{"formula": "w-AlN", "case": "Ag on the Al site (Ag_Al), charge 0, spin 1, about C1 symmetry, nucleus: Al with 4 N at 1.87 to 1.89 Å, 1.87 Å from the atom with the most spin, the higher in axial coupling's size of 2 such", "xc": "HSE06", "quadrupole coupling eQVzz/h of ²⁷Al [MHz]": -2.75, "field-gradient asymmetry η": 0.45, "net spin on the atom (in its Voronoi cell) [electrons]": 0.002, "net s spin on the atom (in its PAW sphere) [electrons]": -0.002, "net p spin on the atom (in its PAW sphere) [electrons]": -0.003, "net d spin on the atom (in its PAW sphere) [electrons]": 0.004}
{"formula": "α-Al2O3", "sg": "R-3c", "case": "Cr on the Al site (Cr_Al), charge -1, spin 2, about C1 symmetry, nucleus: Al with 6 O at 1.86 to 1.99 Å, 3.46 Å from the atom with the most spin", "xc": "HSE06", "quadrupole coupling eQVzz/h of ²⁷Al [MHz]": -4.17, "field-gradient asymmetry η": 0.44, "net spin on the atom (in its Voronoi cell) [electrons]": 0.003, "net s spin on the atom (in its PAW sphere) [electrons]": 0.001, "net p spin on the atom (in its PAW sphere) [electrons]": 0.001, "net d spin on the atom (in its PAW sphere) [electrons]": 0.001}